DFT results

When interstitial C at the coincidence interface of NiAl(110) with two sheets of graphene (1 solute atom/1.04 nm², supercell matching 9:20 surface cells, rotation θ = 30°, ε(graphene) = 0.8%, -1.2%) is calculated with RPBE+D4 (remark: the same calculation in r2SCAN missed its lab check; an idealized interface, with no sites tried inside the graphene), the Rice-Wang strengthening energy per solute atom (negative if embrittling) with the solute on the graphene fracture surface is 5.22 eV.